Calculated properties

ωB97M-V//r2SCAN+rVV10 predicts that the reaction [C6H5S]* + HfCp(NMe2)3 → NMe2* + [C6H5S]Hf(C5H5)(NMe2)2 (HfCp(NMe2)3 = (cyclopentadienyl)tris(dimethylamido)hafnium) at a full inhibitor layer of benzenethiol (bound by PhSH + OH* → C6H5S* + H2O; 4.2 per nm²) on amorphous HfO2 with 6.7 OH per nm² (1.19 nm² cell) (remark: not checked against measurements; one patch of a glass that a learned potential made) has a reaction energy (from the separated reactants to the adsorbed products) of -0.77 eV and a reaction energy (from the separated reactants to the separated products) of 0.14 eV.
r2SCAN ΔSCF on r2SCAN+rVV10 geometries gives a surface O atom (bonded to H and Si, and to Al of the adsorbate; donating an H bond to O; level with the adsorbate-free surface's top heavy atom) beside intact adsorbed AlMe3 on (OH + H)/Si(100)-(2×1) (one pair per dimer, all OH on one side of the row) (surface concentration Γ = 0.85 nm⁻²) (remark: its lab check passed, but had no case like this; at best metastable, as a reacted form is lower) a core-level O 1s binding energy (from the vacuum level of the adsorbate-free surface, calibrated to one measured line) of 537.37 eV.
B2GP-PLYP-D3(BJ)//ωB97X-D3(BJ) gives the gas-phase dissociative electron attachment e⁻ + CF3CH=CHF → CF3CCHF + H⁻ (parent molecule: (E)-1,3,3,3-tetrafluoropropene) (remark: not checked against measurements) a thermochemical threshold energy at 0 K of 4.44 eV.
r2SCAN+rVV10 gives the etch step *MoF3 + *F → MoF4(g) (the Mo is an adatom, and takes F from the terrace) on Mo(110) with 3.6 F per nm² on its terrace (1.12 nm² cell) (remark: the open-shell product is less sure) a zero-point correction to the reaction energy (to the separated products) of -0.04 eV.
HSE06 (partly with r2SCAN force constants) + T-matrix and Boltzmann transport gives an interstitial oxygen atom in beta-silicon nitride (No. 176) (defects of charge -2 at 1×10²⁰ cm⁻³, no scattering by free electrons or holes, mean over crystal directions) (remark: the same calculation in r2SCAN missed its lab check on dopants that give free carriers; the defect's scattering is probably a little low; this method makes the pure crystal's conductivity far too high) a lattice thermal conductivity at 300 K (free paths limited by boundaries to 20 nm) of 18.1 W/(m K), a lattice thermal conductivity at 300 K (free paths limited by boundaries to 100 nm) of 36.6 W/(m K) and a lattice thermal conductivity at 300 K (free paths limited by boundaries to 1000 nm) of 70.8 W/(m K).
PBEsol on r2SCAN+rVV10 geometries gives wurtzite GaN with Sc on an Ga site paired with a vacant N site at the 180° domain wall on (21-30) (IDB* with kinks 2.5 u.c. apart, migration step = shift of the existing kinks, q = +1, r1 = (0.333, 0.667, 0), r2 = (-0.333, 0.333, 0) (fractional, nonpolar parent cell), A_wall = 87 Å² per defect) (remark: not checked against measurements; uncorrected for its images' field, which can attract the wall) a highest overall climb for the wall to pass the defect (easier direction) of 1.547 eV and a highest overall climb for the wall to pass the defect (harder direction) of 1.547 eV.
ωB97M-V//ωB97X-D3(BJ) predicts that gaseous PH2(OtBu) (name: (tert-butoxy)phosphine) has a change in the cation's energy on relaxing from the neutral's geometry of -1.06 eV.
LAK + Landauer transport predicts that the asymmetric 43.2° grain boundary (5 -8 4)/(-10 -2 1) (Σ35) in fcc Ir (remark: the same calculation in r2SCAN missed its lab check; a form of nearly equal energy has another resistance) has a specific resistance of 0.671 fΩ m², a mean electron reflection probability (incident from the (5 -8 4) grain) of 56.4 %, a mean electron reflection probability (incident from the (-10 -2 1) grain) of 57.7 % and a Landauer conductance per area of 0.8495 ×10¹⁵ S/m².